Computed values

formula & symmetry & theory & V/N [Å^3/atom] \\
\hline
HfS & I41md & PET-OMat-S (machine-learned potential) & 17.2 \\
V2RhC & R3m & PBEsol & 11.2 \\
Bi3SbSe2Te4 & Cm & HSE06+D3 & 32.0 \\
V3CoNi2 & P4/mmm & r²SCAN & 11.5 \\
Ru2IrNiAl4 & Pmm2 & r²SCAN & 13.0 \\
Ti8Ta4CoNi3 & I4/mmm & r²SCAN & 15.4 \\
MgAlSbTe & Cm & SCAN+rVV10 & 31.2 \\
Hg5S2Se3 & Cm & Stillinger-Weber (force field) & 26.9 \\
CaMg2Cu2 & P-1 & LDA & 20.4 \\
PbHgSe2 & P3m1 & PBEsol & 29.2 \\
Nb3PdS6 & R-3 & r²SCAN & 18.5 \\
In4B4P2Sb5As & Fmm2 & PET-OMAD-S (machine-learned potential) & 22.6 \\
Y2Pd5Ge2 & P4/mmm & MACE-MPA-0 (machine-learned potential) & 18.1 \\
Pb4STe2Se & C2/m & HSE06 & 31.1 \\
Sc4CS3 & I4/mmm & r²SCAN & 16.6 \\
Tm2Pd2In & P4/mbm & r²SCAN & 21.7 \\